First-principles data

Compound & Symmetry & Functional & Remark & Result \\
\hline
ordered Ge$_{0.125}$Si$_{0.875}$ & Cm & DFT-LDA & without LO-TO splitting & highest phonon wavenumber at q = 0 (without LO–TO splitting) 512 cm^-1 \\
Sb$_{2}$GeO$_{5}$ & Cmc2$_{1}$ & DFT (PBEsol) & - & direction-averaged optical dielectric constant 5.246; zero-frequency electronic refractive index (directional average) 2.291 \\